Computed values

GGA-PBEsol gives ordered Hf1.5Zr1.5N2 (Cm, no. 8) a lattice constant a of 15.77 Å, a lattice constant b of 3.215 Å, a lattice constant c of 5.495 Å, a density of 10.33 g/cm³, a mean distance to the nearest neighbour of 2.209 Å and a β of the conventional cell of 93.80 °.
GGA-PBEsol gives Mn3Sn (P6_3/mmc, no. 194) a lattice constant a of 5.367 Å and a lattice constant c of 4.247 Å.
GGA-PBE predicts that an In_{Li} center in LiMg2Pt (R-3m, no. 166) ((111)-oriented, in-plane biaxial strain of +2%, 1 of 8 sites doped) has a lattice constant a of 4.633 Å, a lattice constant c of 11.12 Å, a mean distance from the doped site to its 8 nearest neighbours of 2.900 Å and a change in volume per atom of 0.869 %.
r²SCAN gives ordered Mg0.5Hg0.5Se (R3m, no. 160) a lattice constant a of 4.302 Å and a lattice constant c of 20.86 Å.
r²SCAN predicts that Pd substituting for Ir in IrSi (P213) (1 in 16) has a lattice constant a of 4.744 Å, a mean distance from the doped site to its 13 nearest neighbours of 2.747 Å and a change in volume per atom of 0.234 %.
PBE+D3(BJ) predicts that ordered WS1.5Se0.5 (Pmm2, no. 25) has a lattice constant a of 3.185 Å, a lattice constant b of 12.34 Å and a lattice constant c of 5.512 Å.
GGA-PBEsol predicts that a N_{O} center (next to 2 Fe) in Sr2FeO3Cl (P4/nmm, no. 129) (8.33% N doping) has a lattice constant a of 3.862 Å, a lattice constant c of 14.36 Å, a mean distance from the doped site to its 2 nearest neighbours of 1.867 Å and a change in volume per atom of -0.385 %.
r²SCAN gives Mg3SSeTe (Imm2, no. 44) a lattice constant a of 4.274 Å, a lattice constant b of 4.277 Å and a lattice constant c of 17.82 Å.